Computed values

C on O's site in a stack of amorphous Al2O3 between TiN(001) electrodes, 2.1 Å from the electrode's outer plane at interface 1, at a site bonded to 3 Al + 1 Ti, 8.6×10¹³ per cm²
functional: HSE06 hybrid DFT
remark: one site in one model; includes a wider rearrangement of the stack; only its sign was checked against measurements
ΔΦe, positive for increasing effective work function: 0.33 eV

interstitial N in a stack of monoclinic HfO2(010) between TiN(001) electrodes with 3.7 more O per nm², 1.7 Å from the electrode's outer plane at interface 1, 9.4×10¹³ per cm²
functional: LAK
remark: one site in one model; only its sign was checked against measurements
ΔΦe, positive for increasing effective work function: 0.04 eV